Computed values

Calculations on SnMnF6 (space group R-3) with DFT-HSE06 yield a calculated E_gap of 4.08 eV.